{"formula": "LiVF3", "sg": "R3c, rhombohedral", "xc": "DFT-PBE", "mass density [g/cc]": 3.38, "E_coh [eV atom⁻¹]": 4.73}
{"formula": "Os2IrHg2Zn", "sg": "P4/mmm, tetragonal", "xc": "DFT (r2SCAN)", "mass density [g/cc]": 18.05, "energy relative to the most stable decomposition products [meV/atom]": 821, "E_coh [eV atom⁻¹]": 3.55, "density of states at the Fermi energy [per eV per atom]": 0.66}
{"formula": "ordered Ba0.5Sr0.5I2", "sg": "Pmc21, orthorhombic", "xc": "r²SCAN+rVV10", "mass density [g/cc]": 5.06, "energy relative to the most stable decomposition products [meV/atom]": 12, "E_coh [eV atom⁻¹]": 3.67}
{"formula": "KZn2InF6", "sg": "P4/mmm", "xc": "DFT (r2SCAN)", "mass density [g/cc]": 4.87, "energy relative to the most stable decomposition products [meV/atom]": 35, "E_coh [eV atom⁻¹]": 3.68}
{"formula": "Ni3I2O12", "sg": "P2, monoclinic", "xc": "DFT (r2SCAN)", "mass density [g/cc]": 5.48, "energy relative to the most stable decomposition products [meV/atom]": 95, "E_coh [eV atom⁻¹]": 3.48}
{"formula": "SrPbVI6", "sg": "R3", "xc": "DFT-PBE", "mass density [g/cc]": 4.40, "energy relative to the most stable decomposition products [meV/atom]": 23, "E_coh [eV atom⁻¹]": 2.92}
{"formula": "Cs2TiTe3", "sg": "C2/m, monoclinic", "xc": "DFT-PBE", "mass density [g/cc]": 3.95, "energy relative to the most stable decomposition products [meV/atom]": -89, "E_coh [eV atom⁻¹]": 3.29}
{"formula": "Sc3GaGe", "sg": "Cmmm", "xc": "DFT (r2SCAN)", "mass density [g/cc]": 4.54, "energy relative to the most stable decomposition products [meV/atom]": 75, "E_coh [eV atom⁻¹]": 4.48, "density of states at the Fermi energy [per eV per atom]": 0.77}
{"formula": "LaNi2Al3", "sg": "Cmcm", "xc": "DFT (r2SCAN)", "mass density [g/cc]": 5.35, "energy relative to the most stable decomposition products [meV/atom]": 127, "E_coh [eV atom⁻¹]": 4.53, "density of states at the Fermi energy [per eV per atom]": 0.45}
{"formula": "ScMn6GaGe5", "sg": "P-6m2", "xc": "DFT (r2SCAN)", "mass density [g/cc]": 7.21, "energy relative to the most stable decomposition products [meV/atom]": 17, "E_coh [eV atom⁻¹]": 3.79, "density of states at the Fermi energy [per eV per atom]": 0.38}
{"formula": "ordered TaTe0.5Se1.5", "sg": "R3m, rhombohedral", "xc": "rev-vdW-DF2", "mass density [g/cc]": 8.73, "energy relative to the most stable decomposition products [meV/atom]": 20, "density of states at the Fermi energy [per eV per atom]": 0.97}
{"formula": "V2FeB6", "sg": "R-3m, rhombohedral", "xc": "DFT (r2SCAN)", "mass density [g/cc]": 5.29, "energy relative to the most stable decomposition products [meV/atom]": 29, "E_coh [eV atom⁻¹]": 6.23, "density of states at the Fermi energy [per eV per atom]": 0.33}
{"formula": "MgScAlO4", "sg": "R3m, rhombohedral", "xc": "DFT (r2SCAN)", "mass density [g/cc]": 3.54, "energy relative to the most stable decomposition products [meV/atom]": 54, "E_coh [eV atom⁻¹]": 6.33}
{"formula": "Yb2PtGe6", "sg": "Amm2, orthorhombic", "xc": "DFT (r2SCAN)", "mass density [g/cc]": 8.94, "energy relative to the most stable decomposition products [meV/atom]": 102, "E_coh [eV atom⁻¹]": 4.14, "density of states at the Fermi energy [per eV per atom]": 0.62}
{"formula": "ordered GaSe0.5S0.5", "sg": "R3m, rhombohedral", "xc": "DFT-PBE", "mass density [g/cc]": 3.85, "energy relative to the most stable decomposition products [meV/atom]": 11, "E_coh [eV atom⁻¹]": 3.35}
{"formula": "ZrAuAl", "sg": "P-6m2, hexagonal", "xc": "DFT (r2SCAN)", "mass density [g/cc]": 9.45, "energy relative to the most stable decomposition products [meV/atom]": 8, "E_coh [eV atom⁻¹]": 4.92, "density of states at the Fermi energy [per eV per atom]": 0.49}
{"formula": "TlBiTe2", "sg": "R-3m", "xc": "r²SCAN+rVV10", "mass density [g/cc]": 8.00, "energy relative to the most stable decomposition products [meV/atom]": -34, "E_coh [eV atom⁻¹]": 2.82, "experiment": "density = 8.06 g/cm³ (rhombohedral, experimental density)"}
{"formula": "IrO(OH)", "sg": "Pmn21, orthorhombic", "xc": "r²SCAN+rVV10", "mass density [g/cc]": 11.18, "energy relative to the most stable decomposition products [meV/atom]": 106, "E_coh [eV atom⁻¹]": 4.76}
{"formula": "Li2Mg4GeAs2", "sg": "P3m1, trigonal", "xc": "DFT (r2SCAN)", "mass density [g/cc]": 3.03, "energy relative to the most stable decomposition products [meV/atom]": 12, "E_coh [eV atom⁻¹]": 2.88}
{"formula": "Sc2OS", "sg": "P63/mmc", "xc": "DFT-PBE", "mass density [g/cc]": 4.00, "E_coh [eV atom⁻¹]": 5.93, "density of states at the Fermi energy [per eV per atom]": 0.15}
{"formula": "FePO4", "sg": "Cc, monoclinic", "xc": "r²SCAN+U", "mass density [g/cc]": 2.51, "energy relative to the most stable decomposition products [meV/atom]": 31, "experiment": "FePO4 (α, P3121): density = 3.05 g/cm³ (298 K, average of five determinations, crystal structure)"}
{"formula": "MoPt5Si", "sg": "P4/mmm, tetragonal", "xc": "DFT (r2SCAN)", "mass density [g/cc]": 16.93, "energy relative to the most stable decomposition products [meV/atom]": 65, "E_coh [eV atom⁻¹]": 5.98, "density of states at the Fermi energy [per eV per atom]": 0.56}
{"formula": "Tl2Cu2MgO4", "sg": "I4/mmm", "xc": "r²SCAN+rVV10", "mass density [g/cc]": 7.02, "energy relative to the most stable decomposition products [meV/atom]": 155, "E_coh [eV atom⁻¹]": 4.01}
{"formula": "AgPdF3", "sg": "R-3c", "xc": "DFT (r2SCAN)", "mass density [g/cc]": 6.49, "energy relative to the most stable decomposition products [meV/atom]": 4, "E_coh [eV atom⁻¹]": 3.24}
{"formula": "NdMgAg2", "sg": "R-3m, rhombohedral", "xc": "DFT (r2SCAN)", "mass density [g/cc]": 7.06, "density of states at the Fermi energy [per eV per atom]": 0.815}
{"formula": "Ta6AlSn", "sg": "Pm-3, cubic", "xc": "DFT-PBE", "mass density [g/cc]": 14.00, "E_coh [eV atom⁻¹]": 6.99, "density of states at the Fermi energy [per eV per atom]": 1.56}
{"formula": "ThFeH8", "sg": "Amm2, orthorhombic", "xc": "DFT (r2SCAN)", "mass density [g/cc]": 6.94, "energy relative to the most stable decomposition products [meV/atom]": 159, "E_coh [eV atom⁻¹]": 3.11, "density of states at the Fermi energy [per eV per atom]": 0.03}
{"formula": "Cu2B2S3", "sg": "C2/m, monoclinic", "case": "no spin", "xc": "DFT-PBE", "mass density [g/cc]": 3.76, "E_coh [eV atom⁻¹]": 4.37}
{"formula": "Be3As2", "sg": "Ia-3, cubic", "xc": "r²SCAN+rVV10", "mass density [g/cc]": 3.97, "energy relative to the most stable decomposition products [meV/atom]": 28, "E_coh [eV atom⁻¹]": 3.70}
{"formula": "Ga3MoO6", "sg": "P21/m", "xc": "r²SCAN+U", "mass density [g/cc]": 5.93, "energy relative to the most stable decomposition products [meV/atom]": 2}
{"formula": "MnRu", "sg": "P63/mmc, hexagonal", "xc": "DFT-PBE", "mass density [g/cc]": 9.90, "energy relative to the most stable decomposition products [meV/atom]": 44, "E_coh [eV atom⁻¹]": 5.29, "density of states at the Fermi energy [per eV per atom]": 0.91}
{"formula": "MgAlBO4", "sg": "I-4, tetragonal", "xc": "DFT (r2SCAN)", "mass density [g/cc]": 2.95, "experiment": "MgAlBO4 (sinhalite, Pnma): density = 3.48 g/cm³ (specific gravity)"}